Calculated properties

r²SCAN on HSE06 geometries gives Ca on Hf's site next to N on O's site in monoclinic HfO2 (P21/c) (charge -2, spin 1/2, on the O site with 4 Hf at a mean 2.20 Å, about C1 symmetry, nucleus: Hf with 6 O at 2.04 to 2.30 Å and 1 N at 2.14 Å, 2.14 Å from the atom with the most spin) a ∫(ρ↑ − ρ↓) dV over the atom's Voronoi cell of -0.005 electrons.

DD-PBE0 on HSE06 geometries predicts that a substitutional W impurity at the Si site in zinc-blende carborundum (3C polytype, charge 0, spin 1, about Td symmetry, nucleus: Si with 4 C at 1.87 to 1.89 Å, 3.12 Å from the atom with the most spin, mean of 12 alike) has a ∫(ρ↑ − ρ↓) dV over the atom's Voronoi cell of 0.023 electrons.